Q: What does GGA-PBEsol give for AlNbO<sub>4</sub> (aluminum niobate) (Cmmm, No. 65) (uniaxial strain ∥ [100]: -3%)?
A: The strain energy is 18.30 meV/atom and the applied uniaxial stress (σ > 0 for tension) is -18.98 GPa.

Task: estimate the LDA result for SnS (tin monosulfide) (P3m1, No. 156) (-0.75% (0001) biaxial strain) (remark: doubtful: it relaxed to a cell whose proportions differ from the given one's by over 8%).
Answer: strain energy 0.642 meV/atom and mean in-plane stress (negative in compression) -0.583 GPa